Al3B2NP4 (R3m), on the lattice of Ga3B2NP4 by HSE06 → calculated Eg (direct) 0.875 eV
Heusler MgNi2In by LDA → cell volume per atom 13.7 A^3/atom
FeBiTe (P21/c) by r2SCAN → formation energy from the elements 0.16 eV/atom
B4PAs2Sb (R3m, rhombohedral) by GFN1-xTB (tight binding) (remark: without LO-TO splitting) → highest Γ-point phonon frequency 769 cm^-1